{"formula": "Zn₄VPN₆", "sg": "No. 8", "xc": "HSE06", "mean distance from the V site to its 4 nearest neighbours [Å]": 1.807}